[DFT-r2SCAN] Cl diffusion along the Σ11 (113)[1-10] symmetric tilt grain boundary in fcc Rh (remark: this method missed its lab check): segregation energy referenced to the solute's lowest-energy site in bulk Rh (negative values favor segregation) = -0.81 eV